{"formula": "a-InGaZnO4 (low density, 5.24 g/cc)", "case": "O atom (bonded to 1 In and 2 Ga; 3.86 Å from the defect) at interstitial H (charge -1; as H on metal; nearest metals In at 1.8 Å, Zn at 2.0 Å, Zn at 2.4 Å, Zn at 2.5 Å and In at 3.2 Å)", "xc": "r2SCAN meta-GGA", "remark": "such values missed their lab check; a learned potential made the glass; usually not the lowest form at this charge", "oxygen-17 quadrupolar coupling C_Q [MHz]": 3.50, "quadrupole asymmetry parameter η": 0.56}